compound & symmetry & case & method & remark & result \\
\hline
CuZn2AlS4 & I-42m & Ti substituting for Al, 1 in 5 & N12 & - & total magnetic moment per cell 1 Bohr magnetons; largest local magnetic moment (spin contribution) 0.813 Bohr magnetons \\
Pd$_5$Ti$_3$ & No. 123 & tungsten-on-palladium substitution (next to 5 Pd and 5 Ti), 1 out of 20 & rMS-RPBEl & doubtful: it includes the strain energy of another functional's geometry & substitution energy 3.05 eV \\
Ca$_2$RuSi$_2$ & No. 12 & - & r2SCAN & - & cell volume per atom 20.8 Å3/atom \\
Pb7S2Se3Te2 & P-1 & O substituting for Se (site 1 of 2), 1 in 6 & r2SCAN & - & cell parameter a 4.385 angstrom; b lattice parameter 7.664 angstrom; length of lattice vector c 13.23 angstrom; volume change per atom 0.503 % \\
ordered LiTa$_{0.5}$Nb$_{0.5}$O$_3$ & No. 25 & phosphorus-on-oxygen substitution (next to 1 Nb), 1 out of 18 & PBEsol & - & substitution energy 6.22 eV \\
orthorhombic CuGeO$_3$ & No. 51 & - & r²SCAN+D3(BJ)-ATM & not the ground state & largest local magnetic moment (spin contribution) 0.713 Bohr magnetons \\
AlCr$_5$V$_6$ & No. 12 & manganese-on-vanadium substitution (next to 1 Al, 7 Cr and 6 V), 1 out of 12 & LDA & - & density of states N(E) averaged over approximately E$_F$ ± 0.4 eV 0.863 states/eV per atom \\
Ca2LaN2 & R-3m & - & r2SCAN & - & density of states N(E) averaged over approximately E$_F$ ± 0.2 eV 0.159 states/eV per atom \\
V2Si2O7 & Fd-3m & N substituting for O (next to 2 Si), 1 in 28 & r2SCAN & - & substitution energy 3.65 eV \\
ordered Hf$_{0.75}$Zr$_{0.25}$N & No. 187 & sulfur-on-nitrogen substitution (next to 6 Hf), 1 out of 16 & PET-OMat-S (machine-learned potential) & - & substitution energy 2.51 eV \\
Ni$_2$O$_6$SrTe & No. 146 & - & r2SCAN & - & largest local magnetic moment (spin contribution) 1.630 Bohr magnetons \\
MoInO4 & P21/c & - & HSE06 & - & calculated largest eigenvalue gap in the neighborhood of the Fermi level 1.711 eV; calculated E$_{LUMO}$ − E$_{HOMO}$ 1.711 eV; largest local magnetic moment (spin contribution) 0.571 Bohr magnetons \\
BaRh2In & R-3m & - & PET-OMat-S (machine-learned potential) & - & lowest Γ-point phonon frequency excluding acoustic modes (imaginary reported as negative) 44.08 cm⁻¹ \\
MgSn2HgSe4 & P2/m & - & SG4 & - & density of states N(E) averaged over approximately E$_F$ ± 0.4 eV 0.225 states/eV per atom \\
AgAlY & No. 157 & neutral yttrium vacancy, 54 atoms/cell & r2SCAN & - & density of states N(E) averaged over approximately E$_F$ ± 0.4 eV 0.540 states/eV per atom \\
Sc$_4$SiTe$_3$ & No. 13 & selenium-on-tellurium substitution (site 1 of 3), 1 out of 12 & r2SCAN & - & cell parameter a 7.120 angstrom; b lattice parameter 8.167 angstrom; length of lattice vector c 7.012 angstrom; average of the 6 shortest interatomic distances from the doping site 2.825 angstrom; volume change per atom -1.453 % \\
rutile O$_2$V & No. 136 & - & r²SCAN-L & - & density of states N(E) averaged over approximately E$_F$ ± 0.4 eV 0.506 states/eV per atom; spin polarization near the Fermi level 96.93 %; largest local magnetic moment (spin contribution) 1.078 Bohr magnetons \\
HfSiTa & No. 139 & - & r²SCAN+rVV10 & doubtful: it includes the strain energy of another functional's geometry & formation energy -0.71 eV/atom \\
AlAuBr$_3$Cl & No. 1 & two-dimensional crystal, 2 ML & rVV10 & - & energy of cleavage 0.26 J m-2 \\
Pt$_2$Se$_{10}$Zr$_3$ & No. 12 & - & PET-MAD-S 1.6+D3(BJ) (machine-learned potential) & - & incompressibility 33 GPa \\
GeLa$_3$N & No. 12 & neutral hydrogen at an interstitial site, 30-atom supercell, referenced to the pure elements & HSE06 & doubtful: it includes the strain energy of another functional's geometry & E$_{form}$ -0.21 eV \\
AsP$_3$S$_2$Te$_4$ & No. 8 & - & r²SCAN+D3(BJ) & doubtful & low-frequency dielectric constant 34.5 \\
AlBaGe & No. 194 & neutral interstitial barium, 48 atoms/cell & r²SCAN+SOC & - & density of states N(E) averaged over approximately E$_F$ ± 0.4 eV 0.389 states/eV per atom \\
MgAu6 & P4/mmm & neutral Mg vacancy, 28-atom cell & MS1 & - & density of states N(E) averaged over approximately E$_F$ ± 0.4 eV 0.261 states/eV per atom \\
CuNbTe$_2$ & No. 11 & (001) surface plane, 6.9 Å slab & HISS & - & work function φ 4.54 eV \\
CuLaRhZn & No. 160 & (11$\bar{2}$0) surface plane, 8.5 Å slab & r2SCAN & - & density of states N(E) averaged over approximately E$_F$ ± 0.2 eV 0.568 states/eV per atom \\
Pd$_2$TiV$_5$ & No. 115 & scandium-on-titanium substitution, 1 out of 4 & PBEsol & - & density of states N(E) averaged over approximately E$_F$ ± 0.4 eV 1.170 states/eV per atom \\
B2 SmTl & - & (110) surface plane, 5.5 Å slab & PBEsol & doubtful: the cells may differ in a second way, such as a distortion that only some of them made, so their differences needn't come from the stated change & γ$_{surf}$ 0.72 J m-2 \\
ordered Ga$_{0.5}$Al$_{0.5}$Cl$_2$ & No. 14 & (001) surface plane, 4.7 Å slab & HSE06 & doubtful: it includes the strain energy of another functional's geometry & γ$_{surf}$ 0.01 J m-2 \\
Ca$_2$O$_4$Si & No. 15 & - & HSE06 & - & calculated E$_g$ 6.21 eV \\
MgYRh & P31m & Zr substituting for Y, 1 in 9 & r²SCAN-L & - & density of states N(E) averaged over approximately E$_F$ ± 0.4 eV 0.595 states/eV per atom \\
ordered YSc$_{1.5}$In$_{0.5}$N$_3$ & No. 25 & - & r2SCAN & - & calculated largest eigenvalue gap in the neighborhood of the Fermi level 0.866 eV; calculated E$_{LUMO}$ − E$_{HOMO}$ 0.866 eV \\